- 1H-AlCaSi, (11-22)-oriented surface: r2SCAN surface energy σ 0.91 J/m²
- hexagonal BaO3Tc, (11-23)-oriented surface: r2SCAN surface energy σ 1.40 J/m²
- H-type La2O7Si2 in P-1, (100)-oriented surface: r2SCAN (remark: perhaps lowered by a distortion) surface energy σ 0.84 J/m²
- K2PtTe2 in Immm, (110)-oriented surface: r²SCAN+rVV10 surface energy σ 0.29 J/m²
- CaCs4H4S in I4/m, (100)-oriented surface: r²SCAN+rVV10 surface energy σ 0.26 J/m²
- Li12Nb2O17Sb2 in Cm, (20-1)-oriented surface: r2SCAN surface energy σ 0.79 J/m²
- C4Sc2V3 in I4/m, (130)-oriented surface: r2SCAN surface energy σ 1.86 J/m²
- BeLi24P4Zn7 in P3m1, (02-21)-oriented surface: r2SCAN surface energy σ 0.67 J/m²
- L10 NiPt in P4/mmm, (100) surface: r2SCAN surface energy σ 2.22 J/m²
- Al3HO5 in C2, (112)-oriented surface: r2SCAN (remark: may be polar) surface energy σ 1.79 J/m²
- Bi3OTe3 in P63/m, (11-22)-oriented surface: r²SCAN+rVV10 surface energy σ 0.41 J/m²
- Rh4Al3Sn2 in I4/mmm, (001) surface: r2SCAN surface energy σ 0.23 J/m²
- GeS2 in P3221, (10-12)-oriented surface: r²SCAN+rVV10 (remark: perhaps lowered by a distortion) surface energy σ 0.35 J/m²
- Ba3SrZr4O11Te in P4/nmm, (111) surface: r2SCAN surface energy σ 1.01 J/m²
- K2TiO3 in Cmce, (010) surface: r2SCAN surface energy σ 0.25 J/m²
- Cs2ZnTe2 in Ibam, (010) surface: r²SCAN+rVV10 surface energy σ 0.18 J/m²